DFT results

Q: What does r2SCAN on HSE06 geometries give for a complex of an Y-on-Zr substitution and a Mg-on-Zr substitution in monoclinic ZrO2 (charge 0, spin 1/2, about C1 symmetry, nucleus: O with 1 O at 1.32 Å, 1 Zr at 2.28 Å and 1 Y at 2.40 Å, 1.32 Å from the atom with the most spin) (remark: in a test radical the isotropic part was over 25% off the all-electron value)?
A: The isotropic ¹⁷O hyperfine coupling a is -57.1 MHz and the axial ¹⁷O hyperfine coupling b (A∥ = a + 2b) is -68.4 MHz.